Calculated properties

At the PBEsol level, Na_Mg (site 2 of 2) in ordered Mg₀.₇₅Zn₀.₂₅F₂ in C2/m, no. 12 (8.33% Na substitution) shows a lattice constant a of 9.361 Å, a lattice constant b of 6.170 Å, a lattice constant c of 4.675 Å, a mean distance from the doped site to its 6 nearest neighbours of 2.194 Å and a change in volume per atom of 1.460 %.
According to PBE+D3(BJ), a (100)-oriented surface of rutile tin dioxide in P4₂/mnm, no. 136 (12.1 Å slab) has an ionization potential of 8.07 eV. As measured, SnO2 (P42/mnm) has an ionisation energy of 8.6 eV.
According to RPBE, neutral V_Pt (next to 4 Pd and 8 Pt) in LiPdPt₆ in P4/mmm, no. 123 (supercell size: 32 atoms) has a density of states within about 0.4 eV of the Fermi level of 1.080 states/eV per atom.
According to PBEsol, a (110)-oriented surface of ordered Cs₀.₅Rb₀.₅Cl in P4/mmm, no. 123 (6.7 Å slab) has an ionization potential of 5.75 eV.
According to PBEsol, a (11-20)-oriented surface of ordered GaTe₀.₅Se₀.₅ in R-3m, no. 166 (7.9 Å slab) has a surface energy of 0.39 J/m².
At the r2SCAN level, Sc6AlIn3N10 in Amm2 shows a density of 5.595 g/cm³, a mean distance to the nearest neighbour of 2.196 Å, a lattice constant a of 4.523 Å, a lattice constant b of 4.524 Å, a lattice constant c of 22.67 Å and a mean distance from In to its 6 nearest neighbours of 2.290 Å.
According to RPBE, a slab model of the (11-20) surface of ordered Ga₀.₅Al₀.₅N (thickness ~8 Å, Sc replacing the outermost Ga atoms) has an ionization potential of 4.24 eV.
At the PBE level, neutral V_S (next to 3 Hg and 1 Zn) in ordered Hg₀.₅Zn₀.₅S in Cm, no. 8 (+0.5% biaxial strain in the (10-10) plane of the ordered structure, 32-atom supercell, referenced to the pure elements) (remark: doubtful: it includes the strain energy of another functional's geometry) shows a formation energy of 0.26 eV.